First-principles data

CrTi3Zr2N6 in No. 12, neutral Ti monovacancy (site 1 of 2), 24-atom supercell by PBEsol+DMFT -> largest paramagnetic-state d-shell local moment at long times 2.108 μ_B, max. d-shell μ_inst 2.567 μ_B
NiHf6Se2 in No. 157, neutral Ni self-interstitial, 27-atom supercell by TM -> density of states within about 0.4 eV of the Fermi energy 0.661 states/eV per atom
Ni3Ge in No. 139, (100) slab, 7.2 Å thick film by DFT-HSE06 -> work function Φ 4.72 eV
Zr3TiAs4 in P3m1, (11-20) surface, 9.3 Å film by DFT-r2SCAN -> nearest-neighbor distance averaged over all atoms 2.578 Å, slab thickness between the outermost nuclei 8.072 Å, smallest interatomic separation 2.429 Å
SnV3O8 in No. 1, substitutional Sb on the vanadium site (site 3 of 3), site fraction 1/9 by SOGGA -> net magnetic moment of the simulation cell (spin only) 9 μ_B, maximum spin magnetic moment on a single atom 1.613 μ_B
ordered Ga0.2Al0.8N in No. 71 by HISS -> computed direct gap E_g,dir 5.699 eV, m_h* (harmonic average over directions) 0.625 mₑ
SnCuY3SeS6 in No. 1, dopants close together by DFT-HSE06 -> shortest Se–Se distance 3.503 Å
Sc6AsS5 in C2/m by DFT-r2SCAN -> enthalpy of formation -2.07 eV per atom
ZnSe in No. 59, (010) slab, 12.3 Å thick film by DFT-HSE06 -> nearest-neighbor distance averaged over all atoms 2.441 Å, slab thickness between the outermost nuclei 10.36 Å, smallest interatomic separation 2.403 Å
Al4Ni2CoIr in No. 107 by PET-OMat-S (machine-learned potential) (remark: without LO-TO splitting) -> highest phonon wavenumber at q = 0 (without LO–TO splitting) 369 cm⁻¹
Sn2SrRb2Se4 in No. 12, (100) slab, 7.9 Å thick film by TM -> conduction band minimum below the vacuum level 3.14 eV
In5YCa4 in No. 123, (110) slab, 10.7 Å thick film by HISS (remark: doubtful) -> density of states within about 0.2 eV of the Fermi energy 0.509 states/eV per atom
RaGa2SiSe6 in P1, neutral Se vacancy (site 2 of 6), 30-atom cell by DFT-HSE06 -> computed widest DOS gap near the Fermi level E_F 2.942 eV, computed energy of the lowest unoccupied state relative to the highest occupied state 2.942 eV
Ru3MoSi2, (110)-oriented film, ~8 Å thick, indexed on the ordered crystal's axes, outermost Ru replaced by Co by DFT-HSE06 -> density of states within about 0.2 eV of the Fermi energy 0.417 states/eV per atom
CsS3 in P-1 by DFT-PBEsol -> enthalpy of formation -0.60 eV per atom
KCNSe in Pbcm by HSE06@PBE -> computed direct gap E_g,dir 4.713 eV
InRh2La2 in No. 127, (100) slab, 11.4 Å thick film by MS-B86bl (remark: doubtful: it includes the strain energy of another functional's geometry) -> surface formation energy 0.99 J m-2
TiSn2Te3Se3 in No. 1 by mBEEF (remark: doubtful: it includes the strain energy of another functional's geometry) -> enthalpy of formation -0.38 eV per atom
Rh3YB2 in No. 191, substitutional Cl on the B site, site fraction 1/12 by DFT-r2SCAN -> lattice constant a 5.400 Å, lattice constant c 3.243 Å, volume change per atom 4.053 %
MnV2ZrO6 in R3, neutral Mn-on-Zr antisite, 40-atom cell by GW (G₀W₀@r²SCAN) (remark: doubtful) -> computed widest DOS gap near the Fermi level E_F 0.876 eV, computed energy of the lowest unoccupied state relative to the highest occupied state 0.876 eV
NbCrCN in No. 123, substitutional P on the N site, site fraction 1/8 by DFT (LDA) -> density of states within about 0.4 eV of the Fermi energy 0.504 states/eV per atom, net magnetic moment of the simulation cell (spin only) 0.000 μ_B, maximum spin magnetic moment on a single atom 2.250 μ_B
Co12Ti3Ta in No. 71 by DFT-r2SCAN (remark: doubtful) -> enthalpy of formation -0.13 eV per atom
RuCo3Ni2Si4 in No. 10 by MACE-MPA-0 (machine-learned potential) -> elastic Debye temperature θ_D 483.9 K
Mn2Zr3S8 in C2/m by GAM -> net spin moment 0.77 μB/atom
ordered KAlSe0.5S1.5 in No. 1 by MN12-SX -> computed bandgap 3.79 eV
ordered Sc0.75In0.25N in No. 65, substitutional Y on the Sc site (site 3 of 3), site fraction 1/12 by DFT-r2SCAN -> lattice constant a 6.454 Å, lattice parameter b 12.94 Å, lattice constant c 4.569 Å, mean distance between the dopant and its 6 nearest neighbours 2.355 Å, volume change per atom 1.801 %
SnSc4C2Sb in No. 187, neutral Sb monovacancy, 32-atom supercell by DFT-HSE06 -> density of states within about 0.4 eV of the Fermi energy 0.291 states/eV per atom
Sn4Au3 in No. 12, (100) slab, 7.5 Å thick film by DFT-PBEsol -> nearest-neighbor distance averaged over all atoms 2.758 Å, slab thickness between the outermost nuclei 6.701 Å, smallest interatomic separation 2.675 Å
CuSc5S8 in No. 216 by DFT (LDA) (remark: doubtful: it includes the strain energy of another functional's geometry) -> enthalpy of formation -1.90 eV per atom
ordered Ga0.375Al0.625As in No. 6, neutral As monovacancy (site 5 of 8), vs. pure elements, 64 atoms/cell by r²SCAN+D3(BJ) (remark: doubtful: it includes the strain energy of another functional's geometry) -> energy of formation 4.60 eV
InNi2Mg in No. 194, (10-10) slab, 11.1 Å thick film by r²SCAN+rVV10 -> surface formation energy 2.02 J m-2
Cu3AsSe4 in Pmn21, neutral Cu vacancy (site 1 of 2), 32-atom cell, from the pure elements by DFT-r2SCAN -> energy of formation 0.38 eV